Computed values

1. aqueous [Cr(C3H2O4)2(H2O)2]⁻, octahedral, quartet, ligand bound by 4 carboxyl O; ligand, in any protonation state: malonate: B3LYP-D4/C-PCM with 12 explicit outer waters average Cr–O bond distance for coordinated carboxy groups 1.954 Å, average Cr–OH₂ bond length 2.027 Å, H-bond count with outer waters (solute as donor) 4, number of hydrogen bonds accepted from outer-sphere water molecules 8